WC gives monoclinic AlCa3Ga2La3Si3 (C2, #5) (remark: doubtful: it includes the strain energy of another functional's geometry) a formation energy referenced to the Amm2 phases of CaLaGaSi and CaLaAlSi of 0.924 meV atom⁻¹.